r2SCAN meta-GGA gives an interstitial Mn in organosilicate glass (SiCOH) with a methyl-to-Si ratio of 1 (charge +1, mean over cells' lowest sites) (remark: the glass is a bond-switching model) an atoms-in-molecules (AIM) charge on Mn of 0.90 e and a net spin magnetization of 6 μ_B.